HSE06 ΔSCF on r2SCAN+rVV10 geometries gives a surface Zn atom (bonded to 2 F and 2 O, and to Cl of the adsorbate; 1.3 Å below the adsorbate-free surface's top heavy atom) beside reacted TiCl4 (split into Cl3Ti (on F, O and Zn) and Cl (on Zn)) on fluorinated wurtzite ZnO(10-10) with 11.9 F per nm² (surface coverage 0.75 nm⁻²) (remark: its lab check passed, but had no case like this; the surface is metastable, as it has a lower form; its calibration, in a metal, may not carry over; other products may be lower) a Zn 2p3/2 core ionization energy (relative to the vacuum level of the surface with no adsorbate, calibrated using one experimental peak) of 1028.80 eV.